Calculated properties

r²SCAN run on ScZrSnC [P-3m1] finished: N(E) within ~0.2 eV of EF = 0.424 states/eV per atom
r²SCAN run on La2Co4AsP3 [Amm2] finished: N(E) within ~0.2 eV of EF = 0.606 states/eV per atom, electron spin polarization in an energy window around EF = 9.05 %, largest single-site spin moment (m_max) = 0.843 μ_B
PBEsol run on VRuAgZn [F-43m], at the lattice parameters of VRuRhZn finished: N(E) within ~0.2 eV of EF = 1.002 states/eV per atom, average electron speed at the Fermi level = 2.844 10⁵ m/s, electron spin polarization in an energy window around EF = 25.74 %, largest single-site spin moment (m_max) = 0.768 μ_B
MS2 run on RhIrCu6 [P4/mmm] (remark: doubtful) finished: N(E) within ~0.2 eV of EF = 0.756 states/eV per atom
MS-PBEl run on Ti6N [P-31m] finished: N(E) within ~0.2 eV of EF = 0.733 states/eV per atom
mBEEF run on ZrPt2Ga [P63/mmc] finished: N(E) within ~0.2 eV of EF = 0.448 states/eV per atom
HSE06 run on Mg4PtCu [I422] (remark: doubtful) finished: N(E) within ~0.2 eV of EF = 0.394 states/eV per atom
HSE06 run on D022 NbPd3 [I4/mmm], under +1.8% shear between [110] and [001] finished: N(E) within ~0.2 eV of EF = 0.336 states/eV per atom, average electron speed at the Fermi level = 5.924 10⁵ m/s, strain energy per atom = 1.771 meV atom⁻¹, tangential stress = 2.087 GPa
r²SCAN run on SrPt3P [P4mm] finished: N(E) within ~0.2 eV of EF = 0.564 states/eV per atom, direction-averaged Drude plasma frequency = 4.753 eV, Drude plasma frequency for light polarized in the basal plane = 4.253 eV, Drude ħω_p (c-axis component) = 5.622 eV, (ρλ)_avg over directions = 12.51 10⁻¹⁶ Ω m², ρλ perpendicular to the c-axis = 14.01 10⁻¹⁶ Ω m²
vdW-DF3-opt1 run on Ta3MoW4 [P4/mmm] finished: N(E) within ~0.2 eV of EF = 0.479 states/eV per atom
PBEsol run on TiGaTa2C4 [P2/m] finished: N(E) within ~0.2 eV of EF = 0.228 states/eV per atom, G_VRH = 156.5 GPa, VRH Young's modulus = 394.4 GPa, polycrystalline Poisson's ratio ν (Hill average) = 0.260, polycrystalline longitudinal elastic wave velocity vl = 6.838 km s⁻¹, shear sound speed (polycrystalline) = 3.895 km s⁻¹
HSE06 run on C15 HfV2 finished: N(E) within ~0.2 eV of EF = 1.892 states/eV per atom
LDA run on TaB2 [I41/amd] finished: N(E) within ~0.2 eV of EF = 0.302 states/eV per atom
rMS-RPBEl run on LaAg4Ga2 [I4/mmm] finished: N(E) within ~0.2 eV of EF = 0.383 states/eV per atom
LDA run on Fe2O5 [C2/m] (remark: not the ground state) finished: N(E) within ~0.2 eV of EF = 0.872 states/eV per atom, electron spin polarization in an energy window around EF = -2.86 %, largest single-site spin moment (m_max) = 0.466 μ_B
r²SCAN run on Au3Ag3Sn2 [P-6m2] finished: N(E) within ~0.2 eV of EF = 0.257 states/eV per atom
r²SCAN run on TiZrZn2 [Fm-3m], at the lattice parameters of HfZrZn2 finished: N(E) within ~0.2 eV of EF = 0.383 states/eV per atom, direction-averaged Drude plasma frequency = 1.874 eV, (ρλ)_avg over directions = 47.26 10⁻¹⁶ Ω m²
LDA (VWN) run on ZrNi2Si2 [I4/mmm], -0.75% uniaxial strain parallel to [001] finished: N(E) within ~0.2 eV of EF = 0.559 states/eV per atom
MGGAC run on Cu3Au-type Ni3Sn finished: N(E) within ~0.2 eV of EF = 0.670 states/eV per atom, average electron speed at the Fermi level = 1.576 10⁵ m/s
PBEsol run on Sn2GeSi [Fmm2] finished: N(E) within ~0.2 eV of EF = 0.119 states/eV per atom, G_VRH = 22.49 GPa, VRH Young's modulus = 58.74 GPa, polycrystalline Poisson's ratio ν (Hill average) = 0.306, Vickers hardness HV from an empirical formula = 3.396 GPa, polycrystalline longitudinal elastic wave velocity vl = 4.093 km s⁻¹
LDA run on Ta2Mo [P4/nmm] finished: N(E) within ~0.2 eV of EF = 0.850 states/eV per atom
PBEsol run on Mg4IrCuIn2 [P-6m2] finished: N(E) within ~0.2 eV of EF = 0.368 states/eV per atom, G_VRH = 31.98 GPa, VRH Young's modulus = 84.17 GPa, elastic constant C11 = 138.1 GPa, elastic constant C12 = 88.29 GPa, elastic constant C13 = 34.15 GPa
GAM run on γ-TiAl [P4/mmm] finished: N(E) within ~0.2 eV of EF = 0.920 states/eV per atom, average electron speed at the Fermi level = 3.624 10⁵ m/s
r2SCAN+SOC run on MgZrIrCu [F-43m] finished: N(E) within ~0.2 eV of EF = 0.577 states/eV per atom